With rev-vdW-DF2, we obtain for a single Al_Ir defect on a site 0.7 Å under the stepped (211) surface of Ir an Al height above the topmost atoms of the clean surface of -0.62 Å, an Al displacement from the ideal lattice site of 0.14 Å, a d_min(Al–Ir) of 2.61 Å, a net Bader charge of Al of 1.92 e and a maximum host-atom displacement Δr_max of 0.09 Å.
With B2GP-PLYP-D3(BJ)//ωB97X-D3(BJ), we obtain for dissociative ionization of gaseous Cr(PF₃) by electron impact yielding Cr⁺ + PF₃ + 2 e⁻ (remark: not checked against measurements) a 0 K thermochemical threshold energy of 6.84 eV.
With rev-vdW-DF2, we obtain for the band of the Si-F stretch of F bonded to Si (the higher in wavenumber of 2 such; one mode per cell) on α-quartz SiO2(0001) with 9.7 F per nm² (cell area 1.4 nm²) (remark: not checked against measurements) an integrated IR absorption intensity per cell, polarised along the surface normal of 470 km/mol.
Calculations on Mo–ligand bond cleavage in Mo((CH₃)₃CN)(N(CH₃)₂)* yielding Mo(N(CH₃)₂)* + (CH₃)₃CN* on Mo(111) with rev-vdW-DF2 yield a Mo-N bond length in the transition state (breaking bond) of 3.08 Å, a magnitude of the imaginary frequency at the transition state in the rigid-slab approximation of 39 cm^-1, a net QTAIM charge on the adsorbate in the transition state of -1.21 e and a ZPE correction to Ea,fwd of -0.03 eV.
With r2SCAN-D4//ωB97X-D3(BJ), we obtain for gaseous GaMe2(dmae) (name: (2-dimethylaminoethoxo)dimethylgallium) (remark: not checked against measurements) a vertical ionisation energy (VIE) of 7.81 eV and an adiabatic ionization energy of 7.64 eV.
Calculations on the rutile phase of TiO₂ ((101) film strained 50% of the way to the lattice of MoO2, space group P1, the ideal rutile cell's axes, single domain at 0 K and fixed strain) with r2SCAN+rVV10 with PBEsol's Born charges and ε∞ (remark: this method missed its lab check; its symmetry isn't settled; undoped rutile TiO2 comes out much too soft) yield a large-signal εr (E ⊥ film plane, ±1 MV/cm) of 348, a through-thickness polarization induced by a 1 MV/cm field (polarity with the weaker response) of 30.50 μC/cm² and an out-of-plane energy storage density at 1 MV/cm (stiffer polarity) of 17.48 J/cm³.
Calculations on one HF molecule in hydrogenated amorphous carbon with 36 atomic percent hydrogen (simulated as C₉₆H₅₄) (site of lowest insertion energy in one supercell, nearest atom of the unperturbed glass 2.38 Å from its center, tightest contact H–C 2.12 Å) with PBE0-D3(BJ) on r2SCAN+rVV10 geometries (remark: not checked against measurements; the glass is a bond-switching model) yield an incorporation energy relative to the isolated gas species (negative if bound) of -0.47 eV.
Calculations on an isolated La atom dissolved in a-SiO₂ (OH:Si = 1:6) (mean over the most stable site of each cell) with DD-PBE0 on r2SCAN geometries (remark: not checked against measurements; the glass is a bond-switching model) yield a (+/3+) defect level above the top of the valence band of 4.58 eV.
With transition-state theory on r2SCAN+rVV10, we obtain for the reaction toluidine → toluidine* (which only swaps a proton with the surface; toluidine = p-toluidine) on amorphous HfO2 with 6.7 OH per nm² (1.19 nm² cell, gas at 10 Pa) (remark: this method missed its lab check on sticking probabilities; one patch of a glass that a learned potential made; the step only swaps a proton, and leaves the molecule whole) an Arrhenius Ea of the reaction from the adsorbed state at 250 °C of 1.15 eV, a log10 of the prefactor of the reaction from the adsorbed state in s⁻¹ at 250 °C of 13.1, a log10 of the rate constant from the adsorbed state in s⁻¹ at 250 °C of 2.0 and a base-10 logarithm of the per-site forward rate in s⁻¹ at 250 °C, assuming no reverse reaction of 1.2.
With ωB97M(2)//PBE0-D3(BJ), we obtain for gaseous Ni(tmeda)Cl2 (tmeda: tetramethylethylenediamine) an energy of the broken-symmetry singlet relative to the triplet of 19.8 kJ/mol.
Calculations on the ionizing collision of an electron with a free MoCl(CO)₃ molecule producing Mo(CO)₃ + Cl⁺ + 2e with B2GP-PLYP-D3(BJ)//ωB97X-D3(BJ) (remark: not checked against measurements) yield a 0 K thermochemical threshold energy of 16.40 eV.
Calculations on Si₂H₆ on the (0001) surface of ruthenium precovered with 5.9 oxygen atoms per nm² (surface cell area 1.02 nm²) with rev-vdW-DF2 (remark: this method missed its lab check on clean surfaces; an adsorbate has partly split; it may split as it lands) yield an energy of adsorption (negative = exothermic) of -3.97 eV.